crystal, space group, system, functional, density of states within about 0.2 eV of the Fermi level [states/eV per atom]
Pt2Ni3Al5, "P4/mmm, tetragonal", "(110) slab, 6.3-Å-thick slab", r²SCAN, 0.449